ZrO2 (polar orthorhombic Pca2₁) doped with Ca on 3.12% of the cation sublattice and charge-balanced by vacancies on 1.56% of O sites, ε = 0% (biaxial), (111) film, Zr31CaO63 SQS supercell, uniform P reversal, spacer and polar layers trading places; r2SCAN meta-GGA (remark: not checked against measurements); polarization switching barrier 40.4 meV per formula unit; end-point energy difference of the switching path (final minus initial) at fixed dopant arrangement 17.8 meV per formula unit; spontaneous polarization P_s (half the switched charge along c) 47.2 μC/cm²
Hf0.5Zr0.5O2 (polar orthorhombic Pca2₁) doped with Sc on 12.5% of the cation sublattice and charge-balanced by vacancies on 3.12% of O sites, σ = 0, one Hf14Zr14Sc4O62 SQS supercell, coherent polarization reversal with polar/spacer layer exchange; r2SCAN meta-GGA (remark: not checked against measurements); polarization switching barrier 37.3 meV per formula unit; end-point energy difference of the switching path (final minus initial) at fixed dopant arrangement 26.7 meV per formula unit; spontaneous polarization P_s (half the switched charge along c) 39.2 μC/cm²
charge-compensated wurtzite Ga0.75Sc0.25N with 2.08% of the cation sites and 2.08% of the N sites vacant, zero external stress, single Ga35Sc12N47 SQS cell, concerted ferroelectric switching via layered hexagonal geometry; DFT (PBEsol) (remark: not checked against measurements); polarization switching barrier 228.4 meV per formula unit; end-point energy difference of the switching path (final minus initial) at fixed dopant arrangement 7.1 meV per formula unit
Hf0.5Zr0.5O2 (polar orthorhombic Pca2₁) doped with Ca on 3.12% of the cation sublattice and charge-balanced by vacancies on 1.56% of O sites, (001) film, -1% biaxial strain, Zr16Hf15CaO63 SQS cell, homogeneous polarization switching via the tetragonal phase; HSE06 on r2SCAN+rVV10 geometries (remark: not checked against measurements); polarization switching barrier 47.4 meV per formula unit